Formula  Space group  Functional  Remark  Directionally averaged hole effective mass (harmonic mean) [m0]
CsSnF3  Pnma  DFT-LDA  doubtful: this method may have relaxed the cell to another structure than the given one  1.733
CaI$_{4}$Li$_{2}$  C2/m  DFT-LDA  -  0.804
ordered MgZr$_{0.5}$Ti$_{0.5}$O$_{3}$  R3  PBEsol+U  doubtful  2.795
CaCu$_{3}$Ge$_{2}$O$_{12}$Si$_{2}$  C2/m  DFT-LDA  doubtful  6.074